harmonic transition-state theory on RPBE//rev-vdW-DF2 gives the MoF6 + Si → MoF5 + SiF reaction with all species adsorbed on Mo(110) (remark: an adsorbed state has a lower form, perhaps behind a barrier; only an estimate, as no saddle converged; further bonds break past the saddle) a log10 of the forward rate constant in s⁻¹ at 200 °C, per site at unit coverages of 8.7, a log10 of the forward rate constant in s⁻¹ at 300 °C, per site at unit coverages of 9.5 and a log10 of the forward rate constant in s⁻¹ at 400 °C, per site at unit coverages of 10.0.
r2SCAN gives N(B) in zinc-blende boron nitride (charge 0) a 3-atom average of the B net atomic charge (Bader) at 2.9 Å from the defect center of 2.21 e.
PBEsol on rescaled r2SCAN geometries gives an added nitrogen atom in amorphous TaN (in one cell, at the highest saddle of the easiest endless path, with nearby atoms Ta 1.96, Ta 2.29, Ta 2.36 Å away, without zero-point energy) (remark: not checked against measurements; exchange with the host's own atoms wasn't searched, and may be easier; for H in metallic glasses such barriers are mostly above the measured ones; a learned potential made the glass) an Ea for permeation from N2(g) per atom of 0.99 eV.
PBE0-D3(BJ)/SMD//B3LYP-D4 with 12 explicit outer waters predicts that the aqueous equilibrium [Fe(H2O)6]³⁺ + H2NSO3⁻ ⇌ [Fe(H2NSO3)(H2O)5]²⁺ + H2O (ligand, in any protonation state: sulfamate) (remark: the same calculation in ωB97M-V/SMD missed its lab check; the method's mean absolute error on like measurements is 2.2 log units) has a lg K for complex formation at 25 °C of 0.1.
LAK on r2SCAN+rVV10 geometries predicts that V-doped 2H-WSe2 (P63/mmc) with 3.12% of W sites substituted (5.0×10²⁰ cm⁻³) (bulk layered crystal, periodic array of neutral dopants, at the undoped r2SCAN+rVV10 lattice, no spin-orbit coupling) (remark: not checked against measurements; the sampled k-points may miss some valleys) has a VBM position above EF in the charged, jellium-compensated undoped cell with the same hole count of 0.265 eV.
HSE06-D3(BJ)//r2SCAN+rVV10 gives the ligand transfer F* + Sn(acac)2 → acac* + SnF(acac), which hands acac to a top In atom (originally bonded to 3 O and 3 F) on fluorine-terminated bixbyite-type In2O3(111) with a F surface density of 3.4 nm⁻² (1.78 nm² cell) (remark: r2SCAN+rVV10 missed its lab check on barriers; a higher saddle may lie on the way; a lower path may exist; the barrier may be largely the molecule's release from another site) an energy barrier from the adsorbed state of 0.93 eV, an energy of the transition state relative to the isolated reactants of -0.65 eV and a backward barrier from the adsorbed product state of 1.47 eV.
HSE06 predicts that wurtzite ZnO with Na on 8.33% of the cation sites and Al on 8.33% of the cation sites (stress-free, one quasi-random Zn40Na4Al4O48 cell) (remark: not checked against measurements) has a stiffened longitudinal acoustic velocity along c of 6.25 km s⁻¹.
r2SCAN+rVV10 gives the reaction Hf-N-H* + SiH2Cl2 → Hf-N-SiH2Cl* + HCl (next cycle's ligand exchange; following N-H* + HfCl4 → N-HfCl3* + HCl and then N-HfCl3* + NH3 → N-HfCl2(NH2)* + HCl and then N-HfCl2(NH2)* + NH3 → N-HfCl(NH2)2* + HCl and then N-HfCl(NH2)2* + NH3 → N-Hf(NH2)3* + HCl; the grafted Hf is bonded to one N and two NH2 of the surface) on β-Si3N4 (0001) surface with NH2 and NH densities of 6.0 and 6.0 nm⁻², respectively (1.50 nm² cell) (remark: other bonds change too; the saddle covers only part of the step) a R(Si-N) in the transition-state geometry, new bond of 1.71 Å, a TS bond length of the N–H bond that is cleaved of 1.71 Å, a TS bond length of the Si–Cl bond that is cleaved of 2.94 Å and a lower limit of the transition-state imaginary frequency of 48 cm⁻¹.
HSE06 gives hunchunite (Au2Pb) (r2SCAN structure) an areal ballistic conductance for transport normal to the (001) plane of 0.257 ×10¹⁵ S/m², an areal ballistic conductance for transport normal to the (110) plane of 0.267 ×10¹⁵ S/m² and an areal ballistic conductance for transport normal to the (111) plane of 0.264 ×10¹⁵ S/m².
r2SCAN+rVV10 predicts that an inhibitor layer of (dimethylamino)trimethylsilane (bound by SiMe3(NMe2) → SiC3H9* + C2H6N*) on (2×2)-O/Ru(0001) with 1/4 ML of O at hcp sites (1.76 nm² cell) (remark: this method missed its lab check on layers' densities and losses) has a saturation packing density, limited by available sites or by a loss of over 0.7 eV in energy gain relative to the first molecule of 1.1 molecules per nm².
PBE0-D3(BJ) predicts that the gas-phase reaction SiI3OCH(CH2N(CH3)2)(CH3) → SiI3OCH(CH2NCH3)(CH3) + CH3 (remark: not checked against measurements; a species has a lower, rearranged form) has a ΔHr(T = 298 K) of 287.2 kJ mol⁻¹ and a ΔrS(298 K, 1 bar) of 169 J/(mol K).
ωB97M-V/SMD//B3LYP-D4 gives H3PO4-mediated Si–O bond scission in the SiO2 model cluster Si(OH)F2-OSiH3 in water (3 further explicit waters, etchant at 1 mol/L, associative path) (remark: this method missed its lab check) an electronic complexation energy (reactant complex minus separated reactants) of -50.3 kJ mol⁻¹, an electronic energy of the first saddle point (Si–O bond formation) measured from the separated reactants of -32.2 kJ mol⁻¹, a relative electronic energy of the first intermediate (adduct, separated reactants = 0) of -46.5 kJ mol⁻¹, an Eel(TS2, H transfer) − Eel(separated reactants) of -20.0 kJ mol⁻¹, a ΔE_elec of INT2 (adduct) vs. separated reactants of -24.5 kJ mol⁻¹ and a ΔE(TS3, Si–O cleavage) relative to isolated reactants of -18.8 kJ mol⁻¹.
r2SCAN gives an In atom (bonded to 6 O; 3.79 Å from the defect) at an O vacancy holding one H (charge -1; as H on metal; the missing O was bonded to 1 In and 3 Zn; nearest metals Zn at 1.6 Å, Zn at 1.8 Å, In at 2.0 Å, Zn at 2.1 Å and Zn at 3.5 Å) in amorphous phase of In-Ga-Zn-O with 1:1:4 cation stoichiometry (remark: not checked against measurements; a learned potential made the glass; it may ionize in a larger cell; metals trap two of the electrons, and in HSE06 such forms are almost never as stable as charge +1; without the cell's charged background, about 0.2 eV higher per unit of positive charge; with the core hole its sign may differ) an initial-state In 1s core-level shift (CLS) from the mean In binding energy in the defect-free film of -0.24 eV and an initial-state In 1s core-level binding energy shift relative to the same atom in the defect-free structure of 0.06 eV.
DD-PBE0 on HSE06 geometries predicts that the O(i)-N(Si) associate in diamond cubic silicon (Fd-3m) (charge 0, spin 1/2, about C1 symmetry, nucleus: Si with 4 Si at 2.35 to 2.36 Å, 3.72 Å from the atom with the most spin) (remark: the isotropic part lacks core polarization) has a ²⁹Si isotropic hyperfine coupling constant of -31.4 MHz and a ²⁹Si dipolar hyperfine coupling T (A∥ = a_iso + 2T) of -4.06 MHz.
r2SCAN+rVV10 predicts that the etch step (*Si)2GeF2 + HF(g) → (*Si)GeF3 + *SiH (HF breaking the Ge-Si back bond; once the site has reacted with 1 HF) on Si0.5Ge0.5(100) 2×1 with a single H bonded to each dimer atom (at a site where one Ge atom starts bonded to F at 1.74, F at 1.76, Si at 2.39, Si at 2.39 Å, 1.22 nm² cell) (remark: not checked against measurements; one random arrangement of the alloy) has an adsorption energy before reaction (negative if bound) of -0.47 eV and an energy change from the separated reactants to the product of -0.34 eV.
r2SCAN predicts that an O atom (bonded to 2 In and 1 Zn; 2.59 Å from the defect) at an O vacancy holding two H (charge 0; as two H on metals; the missing O was bonded to 4 In; nearest metals In at 2.1 Å, In at 2.3 Å, In at 2.3 Å, In at 2.5 Å and Zn at 3.5 Å) in a-InGaZnO4 (low density, 5.53 g/cc) (remark: such values missed their lab check; a learned potential made the glass; the structure isn't a minimum in HSE06) has a ¹⁷O NMR quadrupolar coupling parameter C_Q of 4.55 MHz and an asymmetry parameter of the nuclear quadrupole interaction of 0.49.
r2SCAN with HSE06 band edges predicts that Mo on Zr's site in Pb2ZrTiO6 (R3m) (remark: less sure for a partly filled d or f shell; a charge may not be stable; the host's gap is unsure) has an ε(2+/+) − Ev of 2.43 eV, an Ec − ε(2+/+) of 1.45 eV, an ε(+/0) − Ev of 2.62 eV, an Ec − ε(+/0) of 1.25 eV, an ε(0/-) − Ev of 2.65 eV and an Ec − ε(0/-) of 1.23 eV.
r2SCAN with HSE06 band edges gives Br(O) in ordered Hf0.5Zr0.5O2 (Cmmm) (on the 4g site with 1 Hf + 2 Zr neighbours at a mean 2.10 Å, with the pure elements as reservoirs) (remark: not converged with the cell's size; not checked against measurements) a defect formation energy with EF halfway between the VBM and CBM of 4.98 eV and a q minimizing the formation energy E_f(q) at EF = Eg/2 above the VBM of 1 e.
r2SCAN gives polar orthorhombic ZrO2 (space group 29) with cation-site Gd at 6.25% and compensating O vacancies on 1.56% of the O sublattice ((111) film at 0% biaxial strain, one quasi-random Zr30Gd2O63 cell, single domain, axis 1 the long one and 3 along the polarization as counted from fluorite) (remark: not checked against measurements) an effective d33 of a film clamped by its substrate, along the film normal of -1.22 pm/V.
DD-PBE0 on r2SCAN+rVV10 geometries predicts that KTaO3 perovskite ((001) film at +2% biaxial strain, space group Amm2) (remark: not checked against measurements) has a calculated band gap of 4.11 eV.
r2SCAN-D4//ωB97X-D3(BJ) predicts that the gas-phase dissociative electron attachment e⁻ + InMe(NiPr2) → In(NiPr2)⁻ + CH3 (remark: not checked against measurements) has a thermochemical reaction threshold ΔE(0 K) of 0.46 eV.
LAK ΔSCF on r2SCAN geometries predicts that an In atom (neighbours O at 2.13, 2.14, 2.18, 2.20, 2.20 and 2.26 Å; nearest metal Ga at 3.04 Å; 3.17 Å from the defect) at interstitial H (charge +1; as a hydroxyl; nearest metals Ga at 2.4 Å, In at 2.7 Å, Ga at 2.8 Å, In at 2.8 Å and In at 2.8 Å) in amorphous phase of In-Ga-Zn-O with 4:2:3 cation stoichiometry (remark: not checked against measurements; a learned potential made the glass; without the cell's charged background, about 0.2 eV higher per unit of positive charge) has a core-electron binding energy shift ΔCEBE of In 3d from the In mean in the defect-free film of -0.43 eV.
a collision-limit estimate on PBE0-D3(BJ) gives the gas-phase reaction ZnH(NEt2) → Zn(NEt2) + H (remark: not checked against measurements) an upper limit of log10 k∞ (k∞ in s⁻¹) at 200 °C of -19.5, an upper limit of log10 k∞ (k∞ in s⁻¹) at 300 °C of -13.1 and an upper limit of log10 k∞ (k∞ in s⁻¹) at 400 °C of -8.7.
r2SCAN + Boltzmann transport with a constant mean free path gives Rh3Se8 (R-3) (r2SCAN structure) (remark: this method missed its lab check; so anisotropic that a polycrystal's value can lie far from the mean) an ordinary RH at 295 K (H ∥ a, low-field limit, negative if electron-like) of -17.6 ×10⁻¹⁰ m³/C, an ordinary Hall coefficient R0 in the low-field limit (T = 295 K, H ∥ c, negative for electrons) of -12.7 ×10⁻¹⁰ m³/C and a direction-averaged ordinary low-field Hall coefficient RH at 295 K (negative for electrons) of -15.9 ×10⁻¹⁰ m³/C.